At the PBEsol level, Si: the Si(001) surface with 2 P and 4 H added, structure 0bf344 shows an E − E$_{start}$ of -2.46 eV.